Crystal & Space group & System & Method & Result \\
\hline
PbBeZn2Te4 & P3m1 & - & r2SCANh & theoretical band gap 1.0 eV \\
InGa2BSb4 & R3m & at 1 GPa & DFT-HSE06 & volume 27 Å³/atom \\
CaAuCd3 & I4mm & - & DFT-r2SCAN & lattice constant a 4.225 Å; lattice constant c 13.40 Å; density 7.972 g/cm³; mean distance to the nearest neighbour 2.867 Å \\
VGe2 & I4/mmm & - & DFT-HSE06 & theoretical band gap 0.0 eV \\